First-principles data

monoclinic Ga5AlAs6 (gallium aluminum arsenide) in Cm
functional: PET-OMAD-S (machine-learned potential)
lowest zone-center optical phonon frequency (negative if imaginary): 51.54 1/cm